Simulation summary

harmonic transition-state theory on r2SCAN+rVV10//rev-vdW-DF2 run on Ru(CH3)Cl3* → RuCl3* + CH3* on Al-terminated RuAl(100) (remark: the same calculation in rev-vdW-DF2 missed its lab check on barriers; a bond is so stretched that an adsorbate may be little more than its pieces; further bonds break past the saddle) finished: base-10 logarithm of the per-site reverse rate constant in s⁻¹ at 300 °C and unit coverages = 3.8
harmonic transition-state theory on optB88-vdW//rev-vdW-DF2 run on C–H activation step 1,3-CHD(ad) → c-CH2CHCHCHCHCH(ad) + H(ad) on ruthenium (10-11), chd: 1,3-cyclohexadiene (remark: the same calculation in rev-vdW-DF2 missed its lab check on barriers) finished: base-10 logarithm of the per-site reverse rate constant in s⁻¹ at 300 °C and unit coverages = 5.7, log10 of the fraction of gas-phase collisions with the surface that lead to reaction at 300 °C = 0.0
harmonic transition-state theory on RPBE//rev-vdW-DF2 run on splitting of surface-bound HI into surface-bound H and I atoms on (10-11)-oriented, Si-terminated hexagonal MoSi2 (remark: the surface itself rearranges) finished: base-10 logarithm of the per-site reverse rate constant in s⁻¹ at 300 °C and unit coverages = 0.4
harmonic transition-state theory on RPBE//rev-vdW-DF2 run on the reaction Mo(PhEt)2* + O* → Mo(cyclo[C(CHCH3)CHCHCHCHCH])(PhEt)* + OH* on Mo(321), PhEt: ethylbenzene (remark: close to its periodic image, so may depend on the cell's size; the barrier may be too low, as DFT didn't follow the whole path) finished: base-10 logarithm of the per-site reverse rate constant in s⁻¹ at 300 °C and unit coverages = 3.6
harmonic transition-state theory on RPBE//rev-vdW-DF2 run on surface reaction TiHBr3* + H* → TiBr3* + H2* on the Al-terminated Al3Ti(110) surface (remark: the program warned about an electronic state; the saddle is only one stage's, and another may be higher; DFT didn't follow the whole path) finished: base-10 logarithm of the per-site reverse rate constant in s⁻¹ at 300 °C and unit coverages = 5.3
harmonic transition-state theory on RPBE//rev-vdW-DF2 run on the reaction CH2F2* → CHF2* + H* on Ir(211) finished: base-10 logarithm of the per-site reverse rate constant in s⁻¹ at 300 °C and unit coverages = 2.9, log10 of the fraction of gas-phase collisions with the surface that lead to reaction at 300 °C = -7.6
harmonic transition-state theory on rev-vdW-DF2 run on the reaction CH2C* → CH2* + C* on Si-terminated C54-TiSi2(111) (remark: this method missed its lab check on barriers; the surface itself rearranges) finished: base-10 logarithm of the per-site reverse rate constant in s⁻¹ at 300 °C and unit coverages = 2.4
harmonic transition-state theory on r2SCAN+rVV10//rev-vdW-DF2 run on dissociation of adsorbed WOBr3 into adsorbed WOBr2 and Br on W(110) (remark: the same calculation in rev-vdW-DF2 missed its lab check on barriers; the barrier may be too low, as DFT didn't follow the whole path; the path may not begin at the reactant's pose; DFT didn't follow the whole path) finished: base-10 logarithm of the per-site reverse rate constant in s⁻¹ at 300 °C and unit coverages = 7.6
harmonic transition-state theory on RPBE//rev-vdW-DF2 run on AlH(CH3)2F(ads) + TiF3(ads) → Al(CH3)2F(ads) + TiHF3(ads) on Al-terminated γ-TiAl(110) finished: base-10 logarithm of the per-site reverse rate constant in s⁻¹ at 300 °C and unit coverages = 7.7
harmonic transition-state theory on rev-vdW-DF2 run on reaction Cu(dmap)2* → Cu(CH3N(CH3)CH2C(CH3)O)(dmap)* + H* on Al-terminated θ-CuAl2(001), dmap: 1-dimethylamino-2-propoxide (remark: this method missed its lab check on barriers; a bond is so stretched that an adsorbate may be little more than its pieces; the barrier may be too low, as DFT didn't follow the whole path) finished: base-10 logarithm of the per-site reverse rate constant in s⁻¹ at 300 °C and unit coverages = 3.7
harmonic transition-state theory on RPBE//rev-vdW-DF2 run on dissociation of adsorbed POF3 into adsorbed PF2O and F on Rh(111) (remark: no saddle, as the path falls straight to the products) finished: base-10 logarithm of the per-site reverse rate constant in s⁻¹ at 300 °C and unit coverages = 5.1, log10 of the fraction of gas-phase collisions with the surface that lead to reaction at 300 °C = -9.8
harmonic transition-state theory on rev-vdW-DF2 run on surface step SiH3OC(CH3)(CHC(CH3)(O))* → SiH2OC(CH3)(CHC(CH3)(O))* + H* on the Cu(111) surface (remark: this method missed its lab check on barriers; it probably has a faster way to split) finished: base-10 logarithm of the per-site reverse rate constant in s⁻¹ at 300 °C and unit coverages = 7.6, log10 of the fraction of gas-phase collisions with the surface that lead to reaction at 300 °C = 0.0
harmonic transition-state theory on optB88-vdW//rev-vdW-DF2 run on Al(CH3)3* + RhF6* → Al(CH3)3F* + RhF5* step on the (110) surface of RhAl with mixed Al/Rh termination (remark: the same calculation in rev-vdW-DF2 missed its lab check on barriers; further bonds break past the saddle) finished: base-10 logarithm of the per-site reverse rate constant in s⁻¹ at 300 °C and unit coverages = -20.5
harmonic transition-state theory on RPBE//rev-vdW-DF2 run on CH3CH(ads) → CH3C(ads) + H(ads) on Si-terminated PtSi(011) (axes b < a < c) (remark: the surface itself rearranges) finished: base-10 logarithm of the per-site reverse rate constant in s⁻¹ at 300 °C and unit coverages = 2.7
harmonic transition-state theory on r2SCAN+rVV10//rev-vdW-DF2 run on surface decomposition of CH3C(C)CH3* to CH3C(C)CH2* + H* on the Si termination of TaSi2(10-12) (remark: the same calculation in rev-vdW-DF2 missed its lab check on barriers; the surface itself rearranges) finished: base-10 logarithm of the per-site reverse rate constant in s⁻¹ at 300 °C and unit coverages = 3.9
harmonic transition-state theory on r2SCAN+rVV10//rev-vdW-DF2 run on reaction Co(CH3C(O)CHC(CH2)O)(acac)2* → Co(acac)2* + CH3C(O)CHC(CH2)O* on Al/Co-terminated CoAl(110), acac: acetylacetonate (remark: the same calculation in rev-vdW-DF2 missed its lab check on barriers; the energy of spin polarization is rev-vdW-DF2's; close to its periodic image, so may depend on the cell's size; may be too high, as its change with spin is borrowed; no saddle was found on the path; the slab's lower magnetic state isn't used) finished: base-10 logarithm of the per-site reverse rate constant in s⁻¹ at 300 °C and unit coverages = 6.0
harmonic transition-state theory on optB88-vdW//rev-vdW-DF2 run on surface decomposition of MoCl5* to MoCl4* + Cl* on the Si termination of Mo5Si3(110) (remark: the same calculation in rev-vdW-DF2 missed its lab check on barriers; a bond is so stretched that an adsorbate may be little more than its pieces; it probably has a faster way to split) finished: base-10 logarithm of the per-site reverse rate constant in s⁻¹ at 300 °C and unit coverages = 1.2
harmonic transition-state theory on rev-vdW-DF2 run on the reaction CCN* → CN* + C* on Si-terminated tetragonal WSi2(112) (remark: this method missed its lab check on barriers; the surface itself rearranges) finished: base-10 logarithm of the per-site reverse rate constant in s⁻¹ at 300 °C and unit coverages = 4.9
harmonic transition-state theory on RPBE//rev-vdW-DF2 run on reaction Mo((CH3)3CNH)(NH2)* → Mo((CH3)3CNH2)(NH)* on Mo/N-terminated β-Mo2N(001) finished: log₁₀ of the backward rate constant kb (s⁻¹) at 300 °C = 4.2
harmonic transition-state theory on optB88-vdW//rev-vdW-DF2 run on reaction C5H6* → C5H5* + H* on the Al-terminated Al3Ta(110) surface (remark: the same calculation in rev-vdW-DF2 missed its lab check on barriers; a lower minimum than the products' lies just after the saddle) finished: base-10 logarithm of the per-site reverse rate constant in s⁻¹ at 300 °C and unit coverages = 6.1
harmonic transition-state theory on RPBE//rev-vdW-DF2 run on the reaction SiCl3I* → SiCl2I* + Cl* on Ni-terminated δ-Ni2Si(100) (axes b < a < c) (remark: a bond is so stretched that an adsorbate may be little more than its pieces; the saddle is mainly another motion than the bond's breaking) finished: base-10 logarithm of the per-site reverse rate constant in s⁻¹ at 300 °C and unit coverages = -1.3
harmonic transition-state theory on rev-vdW-DF2 run on the reaction Ir(Me-amd)* + H* → Ir* + HMe-amd* on Si-terminated IrSi(011) (axes b < a < c), HMe-amd: N,N'-dimethylacetamidine, Me-amd: N,N'-dimethylacetamidinate (remark: this method missed its lab check on barriers; the saddle is only one stage's, and another may be higher; DFT didn't follow the whole path) finished: base-10 logarithm of the per-site reverse rate constant in s⁻¹ at 300 °C and unit coverages = 9.3
harmonic transition-state theory on rev-vdW-DF2 run on the reaction TiCpCl3* + H* → TiCl3* + CpH* on N/Ti-terminated TiN(100) (remark: this method missed its lab check on barriers; the saddle is only one stage's, and another may be higher; DFT didn't follow the whole path) finished: base-10 logarithm of the per-site reverse rate constant in s⁻¹ at 300 °C and unit coverages = 11.1
harmonic transition-state theory on r2SCAN+rVV10//rev-vdW-DF2 run on P2(a) → 2 P(a), IrAl(110), Al/Ir termination (remark: the same calculation in rev-vdW-DF2 missed its lab check on barriers; no saddle, and the path may rise further) finished: base-10 logarithm of the per-site reverse rate constant in s⁻¹ at 300 °C and unit coverages = 10.7